compound, space group, case, functional, V/N [Å3/atom]
half-Heusler ScNiBi, F-43m, -, GGA-PBEsol, 19.5
B2 WMo, -, -, r2SCAN meta-GGA, 15.8
B3 In1 N4, P-43m, biaxially strained by +0.75% in the (001) plane, GFN1-xTB (tight binding), 8.3
B3 N4 Sb1, P-43m, -, r2SCAN meta-GGA, 8.4